Simulation summary

Formula & Case & Functional & Remark & Result \\
\hline
bare (001) surface of the monoclinic polymorph of WO3 & ordered monolayer of the thiol C7H8S (R-SH → RS* + H*, R = benzyl, H* on a surface anion), 3.69 molecules per nm², 2 per cell & BEEF-vdW on rev-vdW-DF2 geometries & not checked against measurements; protons moved, so the layer isn't quite the equation's product & energy of reaction per attached molecule starting from the unfunctionalised substrate and the gas (negative if downhill) -0.93 eV \\
bare W(110) & ordered monolayer of the alcohol C10H5F17O (R-OH → RO* + ½ H2, R = 1H,1H,2H,2H-perfluorodecyl), 3.54 molecules per nm², 1 per cell & BEEF-vdW on rev-vdW-DF2 geometries & not checked against measurements & energy of reaction per attached molecule starting from the unfunctionalised substrate and the gas (negative if downhill) -2.06 eV; bare-substrate work function 5.06 eV \\
bare θ-TaN(0001), ending in Ta & ordered monolayer of the thiol C4H10S (R-SH → RS* + ½ H2, R = butyl), 4.48 molecules per nm², 1 per cell & BEEF-vdW on rev-vdW-DF2 geometries & not checked against measurements; the uncoated surface has a lower, rebuilt form & energy of reaction per attached molecule starting from the unfunctionalised substrate and the gas (negative if downhill) -2.73 eV \\
β-Si3N4(0001) surface with 6.0 OH/nm² and 6.0 NH/nm² & ordered monolayer of the aminosilane C11H19NSi (O-H* + R-SiMe2(NMe2) → O-SiMe2R* + HNMe2, R = benzyl), 2 molecules per nm², 1 per cell & r2SCAN+rVV10 on rev-vdW-DF2 geometries & not checked against measurements; the uncoated surface has a lower, rebuilt form & energy of reaction per attached molecule starting from the unfunctionalised substrate and the gas (negative if downhill) -1.16 eV \\
adsorbate-free TiN(100) & ordered monolayer of the sulfonic acid C4H10O3S (R-SO3H → RSO3* + ½ H2, R = butyl), 4.48 molecules per nm², 2 per cell & optB88-vdW on rev-vdW-DF2 geometries & not checked against measurements & energy of reaction per attached molecule starting from the unfunctionalised substrate and the gas (negative if downhill) -3.20 eV \\
bare Ni(111) & ordered monolayer of the thiol C11H22S (R-SH → RS* + ½ H2, R = undec-10-enyl), 4.81 molecules per nm², 1 per cell & optB88-vdW on rev-vdW-DF2 geometries & not checked against measurements & energy of reaction per attached molecule starting from the unfunctionalised substrate and the gas (negative if downhill) -2.75 eV \\
bare monoclinic HfO2(001) & ordered monolayer of the carboxylic acid C12H22O2 (R-COOH → RCOO* + H*, R = undec-10-enyl, H* on a surface anion), 3.79 molecules per nm², 1 per cell & BEEF-vdW on rev-vdW-DF2 geometries & not checked against measurements; the surface may rebuild to a lower form; includes a rearrangement of the surface & energy of reaction per attached molecule starting from the unfunctionalised substrate and the gas (negative if downhill) -2.39 eV \\
diamond(111), with one H on each top C atom & ordered monolayer of the alkene C8H8 (C-H* + R-CH=CH2 → C-CH2CH2R*, R = phenyl), 4.56 molecules per nm², 2 per cell & optB88-vdW on rev-vdW-DF2 geometries & not checked against measurements & energy of reaction per attached molecule starting from the unfunctionalised substrate and the gas (negative if downhill) -0.78 eV \\
pristine Pt(111) & ordered monolayer of the phosphonic acid C6H7O3P (R-PO(OH)2 → RPO3H* + ½ H2, R = phenyl), 3.75 molecules per nm², 1 per cell & optB88-vdW on rev-vdW-DF2 geometries & not checked against measurements & energy of reaction per attached molecule starting from the unfunctionalised substrate and the gas (negative if downhill) -1.40 eV \\
pristine Re(0001) & ordered monolayer of the carboxylic acid C5H10O2 (R-COOH → RCOO* + ½ H2, R = butyl), 3.81 molecules per nm², 1 per cell & BEEF-vdW on rev-vdW-DF2 geometries & not checked against measurements & energy of reaction per attached molecule starting from the unfunctionalised substrate and the gas (negative if downhill) -1.26 eV; bare-substrate work function 5.24 eV \\
bare WC(0001), ending in W & ordered monolayer of the carboxylic acid C5H10O2 (R-COOH → RCOO* + ½ H2, R = butyl), 3.9 molecules per nm², 2 per cell & BEEF-vdW on rev-vdW-DF2 geometries & not checked against measurements; a carboxylate has bent over, and binds through its carbon too & energy of reaction per attached molecule starting from the unfunctionalised substrate and the gas (negative if downhill) -1.68 eV \\
bare wurtzite ZnO(10-10) & ordered monolayer of the phosphonic acid C6H6F9O3P (R-PO(OH)2 → RPO3H* + H*, R = 1H,1H,2H,2H-perfluorohexyl, H* on a surface anion), 2.39 molecules per nm², 2 per cell & r2SCAN+rVV10 on rev-vdW-DF2 geometries & not checked against measurements & energy of reaction per attached molecule starting from the unfunctionalised substrate and the gas (negative if downhill) -4.06 eV \\
bare GeO2(110) in the rutile structure & ordered monolayer of the alcohol C10H5F17O (R-OH → RO* + H*, R = 1H,1H,2H,2H-perfluorodecyl, H* on a surface anion), 3.74 molecules per nm², 2 per cell & BEEF-vdW on rev-vdW-DF2 geometries & not checked against measurements; sensitive to the slab's thickness; protons moved, so the layer isn't quite the equation's product & energy of reaction per attached molecule starting from the unfunctionalised substrate and the gas (negative if downhill) -1.87 eV \\
clean (1-102) facet of α-phase Al2O3 & ordered monolayer of the carboxylic acid C19H38O2 (R-COOH → RCOO* + H*, R = octadecyl, H* on a surface anion), 4.11 molecules per nm², 1 per cell & optB88-vdW on rev-vdW-DF2 geometries & not checked against measurements & energy of reaction per attached molecule starting from the unfunctionalised substrate and the gas (negative if downhill) -5.24 eV \\
adsorbate-free ZrN(100) & ordered monolayer of the thiol C12H26S (R-SH → RS* + ½ H2, R = dodecyl), 3.18 molecules per nm², 1 per cell & rev-vdW-DF2 & not checked against measurements & energy of reaction per attached molecule starting from the unfunctionalised substrate and the gas (negative if downhill) -2.80 eV; area-normalised energy of reaction between the uncoated substrate and the vapour (negative when exothermic) -8.9 eV/nm²; bare-substrate work function 2.73 eV \\
adsorbate-free RuO2(110) & ordered monolayer of the phosphonic acid C8H19O3P (R-PO(OH)2 → RPO3H* + H*, R = octyl, H* on a surface anion), 2.55 molecules per nm², 1 per cell & optB88-vdW on rev-vdW-DF2 geometries & not checked against measurements; r2SCAN+rVV10's magnetism here may be an artefact; without spin, though the layer may be magnetic & energy of reaction per attached molecule starting from the unfunctionalised substrate and the gas (negative if downhill) -4.50 eV \\